Calculated properties

We ran r²SCAN+rVV10 on the (010) surface of NiSi (indexed in Pnma with b as the shortest axis), initially clean, following adsorption of 3.5 nitrogen atoms per nm² (A = 1.13 nm² per surface cell) (remark: a rebuilt layer, which a real surface needn't reach; from a provisional projection; the starting surface has a lower form) and found that its back-bond strength as mean ICOHP before modification, Ni–Si bonds that stay intact at surface Ni bonding to 1 added N is -2.04 eV and its average Ni-Si back-bond ICOHP after surface modification (unbroken bonds, surface Ni with 1 added N) is -1.93 eV.

We ran r²SCAN+rVV10 on HCl-dosed β-Si$_3$N$_4$(0001) with 6.0 nm⁻² OH and 6.0 nm⁻² NH, at HCl coverage 5.3 nm⁻² (A = 1.50 nm² per surface cell) (remark: a rebuilt layer, which a real surface needn't reach; from a provisional projection; the starting surface has a lower form) and found that its back-bond strength as mean ICOHP before modification, N–Si bonds that stay intact at surface N bonding to 1 added H is -8.28 eV and its average N-Si back-bond ICOHP after surface modification (unbroken bonds, surface N with 1 added H) is -7.06 eV.

When initially bare 4H-SiC(11-20) slab + 3.7 I nm⁻² (A = 1.07 nm² per surface cell) is calculated with r²SCAN+rVV10 (remark: from a provisional projection), the back-bond strength as mean ICOHP before modification, C–Si bonds that stay intact at surface C bonding to 1 added I is -8.53 eV and the average C-Si back-bond ICOHP after surface modification (unbroken bonds, surface C with 1 added I) is -7.06 eV.